Calculated properties

1. trigonal RbKSeS [#156]: PBEsol mean long-wavelength refractive index 1.874
2. trigonal SrCaNI [#164]: PBEsol mean long-wavelength refractive index 2.413, birefringence Δn (n_e − n_o) 0.011
3. trigonal Lu₅YO₉ [#157]: PBEsol mean long-wavelength refractive index 2.147, birefringence Δn (n_e − n_o) -0.037
4. monoclinic MgV₂O₆ [#12], -1.6% isotropic strain within the (001) plane: r2SCAN mean long-wavelength refractive index 1.981
5. tetragonal Ca₂OTe [#129]: PBEsol mean long-wavelength refractive index 2.415
6. monoclinic InWN₃ [#11]: r2SCAN mean long-wavelength refractive index 2.744
7. YAlO2S [P4mm]: PBEsol mean long-wavelength refractive index 2.161, birefringence Δn (n_e − n_o) -0.014
8. tetragonal Al₅As₄Sb [#82]: PBEsol mean long-wavelength refractive index 3.195
9. orthorhombic BaTiO₃ [#38], shear strain of +4.5% between the [010] and [001] directions: LDA+U mean long-wavelength refractive index 2.353 [experimental value: unstrained BaTiO3 (orthorhombic, Amm2): refractive index = 2.395 (at 589 nm, least principal value)]
10. rhombohedral SrCaAsBr [#160]: PBEsol mean long-wavelength refractive index 2.486
11. rhombohedral AlScIn₂N₄ [#166]: PBEsol mean long-wavelength refractive index 2.899
12. rhombohedral Cu₃TaS₃Se [#160]: PBEsol mean long-wavelength refractive index 2.599, birefringence Δn (n_e − n_o) 0.009
13. NaScS2 [R3m]: PBEsol mean long-wavelength refractive index 2.505, birefringence Δn (n_e − n_o) -0.457
14. RbMg4P3 [P4/mmm]: PBEsol mean long-wavelength refractive index 2.599
15. trigonal Mg₃Zn₅S₇Se [#156]: PBEsol mean long-wavelength refractive index 2.331
16. CaMgTe2 [R-3m]: PBEsol mean long-wavelength refractive index 2.770, birefringence Δn (n_e − n_o) 0.013
17. orthorhombic Be₂PN₃ [#36]: PBEsol mean long-wavelength refractive index 2.162
18. monoclinic Cs₂HgPo₂ [#12], uniaxial [001] strain of +1.5%, laterally clamped: PBEsol (remark: doubtful) mean long-wavelength refractive index 2.436
19. tetragonal Ag₂GaAlS₄ [#82]: PBEsol mean long-wavelength refractive index 2.592
20. rhombohedral Mg₂InAl₃O₈ [#166]: PBEsol mean long-wavelength refractive index 1.841, birefringence Δn (n_e − n_o) 0.074
21. Zn5Ga2S8 [I-4m2]: PBEsol mean long-wavelength refractive index 2.499
22. ScInN2 [P3m1]: PBEsol mean long-wavelength refractive index 2.635
23. rhombohedral LuInB₂O₆ [#148]: PBEsol mean long-wavelength refractive index 1.900, birefringence Δn (n_e − n_o) -0.111
24. trigonal Sr₂MgSe₃ [#164]: PBEsol mean long-wavelength refractive index 2.437, birefringence Δn (n_e − n_o) 0.010
25. monoclinic SnHfSi₂O₈ [#12]: PBEsol mean long-wavelength refractive index 2.049
26. rhombohedral Ca₂NBr [#160]: PBEsol mean long-wavelength refractive index 2.262, birefringence Δn (n_e − n_o) -0.014
27. tetragonal ScSi₂TaO₈ [#82]: PBEsol mean long-wavelength refractive index 2.186, birefringence Δn (n_e − n_o) -0.038
28. rhombohedral CaZrO₃ [#161]: PBEsol mean long-wavelength refractive index 2.127, birefringence Δn (n_e − n_o) -0.044 [experimental value: CaZrO3 (orthorhombic perovskite, Pnma): refractive index = 2.06 (at 589 nm, greatest principal value)]
29. beta-PtI₂: r2SCAN mean long-wavelength refractive index 2.722
30. monoclinic Y₂C₃N₆ [#12]: PBEsol mean long-wavelength refractive index 2.158
31. Al2S2Te [I41md]: PBEsol mean long-wavelength refractive index 2.440, birefringence Δn (n_e − n_o) -0.060
32. rhombohedral Sc₂ZnGeO₆ [#148]: PBEsol mean long-wavelength refractive index 2.155, birefringence Δn (n_e − n_o) -0.115